When DyPd2In in Fm-3m is calculated with PBEsol+U (remark: doubtful: the run may have ended in a false, metastable or unconverged electronic or spin state), the density of states within about 0.4 eV of the Fermi energy is 1.344 states/eV per atom, the spin polarization around the Fermi energy is -60.70 % and the largest on-site spin moment is 4.381 Bohr magnetons.